DFT results

crystal & space group & case & theory & result \\
\hline
MgK$_2$SiTeSe$_3$ & Cm & on the lattice of MgTl2SiTeSe3 & DFT (PBEsol) & avg. NN distance r$_{NN}$ 2.610 Å; mean K-site bond distance (CN = 14) 3.593 Å \\
HfTa$_2$Co$_3$Zn$_6$ & Cmm2 & on the lattice of HfTa2Rh3Zn6 & r2SCAN meta-GGA & avg. NN distance r$_{NN}$ 2.583 Å; mean Co-site bond distance (CN = 13) 2.766 Å \\
elpasolite Cs$_2$NaScCl$_6$ & - & on the lattice of Cs2NaTbCl6 & DFT (PBEsol) & avg. NN distance r$_{NN}$ 2.786 Å; mean Sc-site bond distance (CN = 6) 2.495 Å \\
Ti$_3$Ga$_4$ & Immm & on the lattice of Zr3Ga4 & r2SCAN meta-GGA & avg. NN distance r$_{NN}$ 2.595 Å; average distance from the Ti site to its first coordination shell 2.933 Å \\
Ni$_5$Ag$_2$Sn & I4/mmm & on the lattice of Ni5Cu2Sn & DFT (PBEsol) & avg. NN distance r$_{NN}$ 2.487 Å; mean Ag-site bond distance (CN = 12) 2.575 Å \\
SrPbGe$_2$O$_6$ & Fm-3m & +1.5% uniaxial strain along [111], other dimensions held & HSE06 hybrid DFT & avg. NN distance r$_{NN}$ 2.075 Å; minimum first-shell coordination distance d$_{min}$ of O 1.918 Å; largest O–ligand distance in the first coordination shell 1.919 Å \\
Sc2Se3 & Fddd & +3% uniaxial strain along [001], other dimensions held & r2SCAN meta-GGA & avg. NN distance r$_{NN}$ 2.699 Å; minimum first-shell coordination distance d$_{min}$ of Se 2.689 Å; largest Se–ligand distance in the first coordination shell 2.789 Å \\
Sr$_2$LaNbO$_6$ & C2/m & on the lattice of Ba2LaNbO6 & r2SCAN meta-GGA & avg. NN distance r$_{NN}$ 2.182 Å; mean Sr-site bond distance (CN = 5) 2.646 Å \\
HfAuZn$_4$ & P6/mmm & -2.4% uniaxial strain along [0001], other dimensions held & r2SCAN meta-GGA & avg. NN distance r$_{NN}$ 2.614 Å; minimum first-shell coordination distance d$_{min}$ of Zn 2.487 Å; largest Zn–ligand distance in the first coordination shell 2.487 Å \\
Ru$_8$Si & I4/mmm & +2.4% uniaxial strain along [110], other dimensions held & r2SCAN meta-GGA & avg. NN distance r$_{NN}$ 2.625 Å; minimum first-shell coordination distance d$_{min}$ of Ru 2.614 Å; largest Ru–ligand distance in the first coordination shell 2.775 Å \\
InAl5As5Sb & Cm & +1.6% uniaxial strain along [010], other dimensions held & HSE06 hybrid DFT & avg. NN distance r$_{NN}$ 2.492 Å; minimum first-shell coordination distance d$_{min}$ of Al 2.431 Å; largest Al–ligand distance in the first coordination shell 2.656 Å \\
Pd$_3$Au$_3$In$_2$ & Pmmm & -1.5% uniaxial strain along [001], other dimensions held & r2SCAN meta-GGA & avg. NN distance r$_{NN}$ 2.831 Å; minimum first-shell coordination distance d$_{min}$ of Pd 2.806 Å; largest Pd–ligand distance in the first coordination shell 2.921 Å \\
MoNbS$_4$ & Pmmn & on the lattice of MoReS4 & r²SCAN+D3(BJ) & avg. NN distance r$_{NN}$ 2.402 Å; mean Nb-site bond distance (CN = 6) 2.429 Å \\
Co$_2$Pt$_2$Rh$_3$ & R3m & on the lattice of Co2Pt2Cu3 & DFT (PBEsol) & avg. NN distance r$_{NN}$ 2.530 Å; mean Rh-site bond distance (CN = 12) 2.607 Å \\
Ag$_4$Al & R-3m & on the lattice of Ag4Sn & DFT (PBEsol) & avg. NN distance r$_{NN}$ 2.876 Å; mean Al-site bond distance (CN = 12) 2.918 Å \\
ScBi$_2$S$_4$ & R-3m & on the lattice of ScBi2Se4 & r²SCAN+rVV10 & avg. NN distance r$_{NN}$ 2.672 Å; mean S-site bond distance (CN = 3) 2.669 Å \\